DFT results

DFT-r2SCAN predicts that the 11 O atoms (those within 4 Å of the defect) at an O vacancy holding one H (charge -1; as H on metal; the missing O was bonded to 4 In; nearest metals In at 1.9 Å, In at 2.4 Å, In at 2.7 Å, In at 2.9 Å and In at 3.5 Å) in a-InGaZnO (In:Ga:Zn = 2:1:1) (remark: not checked against measurements; a learned potential made the glass; it may ionize in a larger cell; metals trap two of the electrons, and in HSE06 such forms are almost never as stable as charge +1; without the cell's charged background, about 0.2 eV higher per unit of positive charge) has a mean initial-state O 1s binding-energy shift (relative to the same atoms without the defect) of 0.05 eV.